Computed values

With MACE-MPA-0 (machine-learned potential), we obtain for a free-standing 2D crystal of 2H-tantalum disulphide (layer count 1) (remark: doubtful: it includes the strain energy of another functional's geometry) a ΔHf of -1.05 eV atom⁻¹.

Calculations on a neutral O vacancy in rhombohedral ordered Mg0.5Zn0.5O [No. 166] (64-site supercell, all Δμ = 0 relative to the elemental phases) with SevenNet-l3i5 (machine-learned potential) yield a defect formation enthalpy ΔHf of 5.10 eV.